Ni2InAlO5 (space group C2/m) by r²SCAN+U → largest atomic moment 1.68 μB, magnetisation 0.00 T, lead of parallel spins over the best other order -68 meV per magnetic atom
V₂ZrO₅ (space group P2₁/c) by HSE06 → largest atomic moment 1.48 μB, magnetisation 0.00 T, lead of parallel spins over the best other order -18 meV per magnetic atom
Co6BeSi12 (space group Cm) by r2SCAN → largest atomic moment 0.74 μB, magnetisation 0.00 T, size of the spin polarisation at Fermi level 0.00 %, lead of parallel spins over the best other order -5 meV per magnetic atom
SnCo₂BaN₂ (space group P2₁/c) by r2SCAN → largest atomic moment 0.82 μB, magnetisation 0.00 T, size of the spin polarisation at Fermi level 0.00 %, lead of parallel spins over the best other order -9 meV per magnetic atom
RuNd₂LiO₆ (space group P2₁/c) by r2SCAN (remark: 4f moments left out) → largest atomic moment 1.56 μB, magnetisation 0.00 T, lead of parallel spins over the best other order -16 meV per magnetic atom
Sn₂RhCr (space group P3̄m1) by r2SCAN → largest atomic moment 3.61 μB, magnetisation 0.00 T, size of the spin polarisation at Fermi level 0.00 %, lead of parallel spins over the best other order -41 meV per magnetic atom
IrMg₂O₄ (space group Imma) by r2SCAN → largest atomic moment 0.45 μB, magnetisation 0.00 T, lead of parallel spins over the best other order -10.1 meV per magnetic atom
FeSc2TaS6 (space group P21/m) by r²SCAN+rVV10 → largest atomic moment 3.03 μB, magnetisation 0.00 T, size of the spin polarisation at Fermi level 0.00 %, lead of parallel spins over the best other order -17 meV per magnetic atom
Ba2MoN2 (space group Cmcm) by r2SCAN (remark: the magnetic order is undecided) → largest atomic moment 0.16 μB, magnetisation 0.00 T, size of the spin polarisation at Fermi level 0.00 %, lead of parallel spins over the best other order -4 meV per magnetic atom
Cr₂YAs₃ (space group P6₃/mmc) by r²SCAN+rVV10 → largest atomic moment 2.95 μB, magnetisation 0.00 T, size of the spin polarisation at Fermi level 0.00 %, lead of parallel spins over the best other order -78 meV per magnetic atom
NiZnO₂ (space group C2/m) by r²SCAN+U → largest atomic moment 1.69 μB, magnetisation 0.00 T, lead of parallel spins over the best other order -18 meV per magnetic atom
Al₈Ru₄Fe₃ (space group R3̄m) by r2SCAN → largest atomic moment 2.27 μB, magnetisation 0.07 T, size of the spin polarisation at Fermi level 9 %, lead of parallel spins over the best other order -25 meV per magnetic atom
BiFeInTe4 (space group Pc) by r²SCAN+rVV10 → largest atomic moment 3.27 μB, lead of parallel spins over the best other order -163 meV per magnetic atom
VSbP (space group Immm) by r²SCAN+rVV10 → largest atomic moment 0.57 μB, magnetisation 0.00 T, size of the spin polarisation at Fermi level 0.00 %, lead of parallel spins over the best other order -11 meV per magnetic atom
Ir₂CrTi (space group I4/mmm) by r2SCAN → largest atomic moment 2.81 μB, magnetisation 0.00 T, size of the spin polarisation at Fermi level 0.00 %, lead of parallel spins over the best other order -106 meV per magnetic atom
GaTiCo₂ (space group I4/mmm) by r2SCAN → largest atomic moment 1.17 μB, magnetisation 0.00 T, size of the spin polarisation at Fermi level 0.00 %, lead of parallel spins over the best other order -41 meV per magnetic atom [measured: GaTiCo2 (L2_1, Fm-3m): saturation moment per atom = 0.188 μB]
Os₂Cs₄O₃Br₉ (space group I4/mmm) by r²SCAN+rVV10 (remark: the magnetic order is undecided) → largest atomic moment 1.28 μB, magnetisation 0.02 T, lead of parallel spins over the best other order -2 meV per magnetic atom
RuGd₂O₅ (space group C2/c) by r2SCAN → largest atomic moment 6.83 μB, magnetisation 0.00 T, lead of parallel spins over the best other order -5 meV per magnetic atom
Au₅Fe₂As₃ (space group P2₁/c) by r²SCAN+rVV10 (remark: the magnetic order is undecided) → largest atomic moment 1.55 μB, magnetisation 0.00 T, size of the spin polarisation at Fermi level 0.00 %, lead of parallel spins over the best other order -25 meV per magnetic atom
CrIn₂O₃ (space group P1̄) by r²SCAN+U → largest atomic moment 2.43 μB, magnetisation 0.00 T, size of the spin polarisation at Fermi level 0.00 %, lead of parallel spins over the best other order -35 meV per magnetic atom
V₅O₈ (space group Pbca) by r²SCAN+U → largest atomic moment 1.55 μB, magnetisation 0.81 T, size of the spin polarisation at Fermi level 100 %, lead of parallel spins over the best other order 5 meV per magnetic atom
Ta₈TiBa₉O₂₇ (space group P4/mmm) by r2SCAN → largest atomic moment 0.48 μB, magnetisation 0.01 T, size of the spin polarisation at Fermi level 8 %, lead of parallel spins over the best other order 21 meV per magnetic atom
Cr2GeO5 (space group P21/c) by r²SCAN+U → largest atomic moment 2.43 μB, magnetisation 0.00 T, lead of parallel spins over the best other order -30 meV per magnetic atom
V₂CaS₃ (space group R3̄c) by r2SCAN → largest atomic moment 2.35 μB, magnetisation 0.00 T, lead of parallel spins over the best other order -139 meV per magnetic atom